First-principles data

Crystal; Symmetry; Theory; Remark; Result
Y2La4O6Te3; No. 139; r²SCAN; -; "D_calc 6.28 g cm⁻³; signed distance to the hull of all other phases (positive above) 14 meV/atom; E_coh 6.46 eV/atom"
Al4Ca; No. 139; r²SCAN; -; r2SCAN square-wire resistivity ρ (w = 8 nm, T = 300 K) 35.2 μΩ-cm
GaBO2Te; No. 5; DD-r2SCANH with spin-orbit coupling; -; minimum direct energy gap less the fundamental gap with the dielectric-dependent hybrid DD-r²SCANH 0.06 eV
SnCuHoCl6; No. 143; r²SCAN; without LO-TO splitting; highest Γ-point phonon frequency 289 cm-1
Cs2SrCdBr6; I4/m; r2SCAN+rVV10; -; V/N 36.5 Å^3/atom
YbAc2S4; I-42d; r²SCAN; -; "D_calc 7.13 g cm⁻³; signed distance to the hull of all other phases (positive above) 43 meV/atom; E_coh 5.46 eV/atom"
Bi3Ac4Po; No. 139; r2SCAN+rVV10; -; V/N 40.2 Å^3/atom
NaBO2; R-3c; GGA-PBEsol; -; "electronic contribution to the dielectric constant 2.50; min ω_opt(Γ) 52 cm-1; frequency of the highest optical mode at the Γ point (LO–TO splitting included) 1547 cm-1; polar coupling factor 1/ε(∞) − 1/ε(0) 0.270"
Be2PtSe3; P-4m2; r²SCAN; -; V/N 18.7 Å^3/atom
NbNBr2; No. 44; r2SCAN+D4; -; theoretical Kane energy at the minimum direct band gap 0.12 eV
InLiCs2F6; No. 225; HSE; without LO-TO splitting; highest Γ-point phonon frequency 456 cm-1
BiInTe3; R3m; derived from perturbation theory for the dielectric response (r2SCAN); -; "highest principal index of refraction 3.69; average Born effective charge of In 2.69 e"